Computed values

formula  system  method  remark  C_Q(⁷¹Ga) [MHz]
amorphous InGaZnO4 generated with a cooling rate of 270 K/ps  Ga atom (bonded to 4 O at 1.80 to 1.89 Å), non-defective cell, melt-quench realization 4  HSE06 on r²SCAN geometries  such values missed their lab check; a learned potential made the glass; the sign means little, as η is near 1  12.8